DFT results

Formula & Method & Work of separation [J/m²] & Shortest distance across [Å] & Interface dipole [eV] \\
\hline
Pnma YScO3(100) on Cmc21 Rb2S3(100) & r2SCAN+rVV10 & 0.97 & 2.70 & 0.15 \\